DFT results

When ZrPtNiPd3 (R3m) is calculated with LDA, the density of electronic states g(E) within roughly 0.4 eV on either side of the Fermi level is 0.804 states/eV per atom.

When germanium-site zinc (ZnGe) in CaPtGeSi2 (I4mm, No. 107) (1/9 substitution) is calculated with r2SCAN+SOC, the density of electronic states g(E) within roughly 0.4 eV on either side of the Fermi level is 0.269 states/eV per atom.